Computed values

Task: estimate the r²SCAN result for NbRh3B (Pm-3m) (remark: the magnetic order is undecided).
Answer: magnetic moment per atom 0.19 Bohr magnetons per atom

Q: What does r²SCAN give for SmTc2B2 (Fddd)?
A: The V/N is 15.1 Å3/atom.

Task: estimate the GGA-PBE result for Li2BaLaGe3 (Cmcm).
Answer: crystal density 4.99 g cm⁻³, cohesive energy Ec 3.53 eV atom⁻¹ and electronic DOS g(EF) 0.30 per eV per atom

Task: estimate the r2SCAN+rVV10 result for BaCdO2 (Pnma).
Answer: formation energy from the elements -2.12 eV atom⁻¹

Task: estimate the VASP (PBEsol) result for ZnTe:Li,Al with 11% ZnSe ([Li] = 10^20.35 cm⁻³, [Al] = 10^20.2 cm⁻³, growth temperature 1000 °C, anion share 0.8).
Answer: common logarithm of the number of holes per cubic centimeter 19.79, acceptor depth 0.0488 eV, log10 of the solid solubility limit in atoms/cm³ 21.12 and dopant supersaturation -0.216 eV

Q: What does r2SCAN+rVV10 give for ScI2 (P-3m1)?
A: The formation energy from the elements is -1.28 eV atom⁻¹.

Q: What does r²SCAN give for Pd5TlP (P4/mmm)?
A: The formation energy from the elements is -0.45 eV atom⁻¹.

Task: estimate the vdW-DF3-opt2 result for Tb2SnI2 (R-3m).
Answer: exfoliation energy 14.7 meV Å⁻²

Task: estimate the r²SCAN result for KGe2N3 (Cmc21).
Answer: magnetic moment per atom 0.00 Bohr magnetons per atom

Q: What does r²SCAN give for BaErCu3Zn (P3m1)?
A: The V/N is 21.6 Å3/atom.

Q: What does GGA-PBE give for a (001)-oriented RbZrRh5As2 surface (P4/mmm) (alternative termination)?
A: The E_surf is 0.49 J/m^2.

Q: What does r2SCAN+rVV10 give for a (100)-oriented HgTh(AsO4)2 surface (I-4m2)?
A: The semi-local DFT ionization potential (IP) is 7.72 eV and the EA (semi-local DFT) is 5.03 eV.

Task: estimate the r²SCAN result for Sr2FeO4 (I4/mmm).
Answer: formation energy from the elements -2.53 eV atom⁻¹

Task: estimate the the study of doping limits (r2SCAN+rVV10, against HSE06's band edges) result for BaAgScTe3 (Cmcm).
Answer: p-type Fermi level limit above Ev -0.53 eV and n-type doping limit below the conduction band minimum 0.52 eV

Q: What does HSE06, with the vacuum from r2SCAN+rVV10 give for a (0001)-oriented LiGaP2S6 surface (P312)?
A: The E_vac − E_VBM (HSE06) is 6.88 eV and the depth of the HSE06 conduction band minimum below the vacuum level is 4.42 eV.

Q: What does LDA give for Li5AgO3 (C2/m) (compare: mixture)?
A: The V0 (LDA) is 9.17 Å3/atom and the LDA-calculated formation enthalpy ΔHf at 0 K is -1.760 eV atom⁻¹.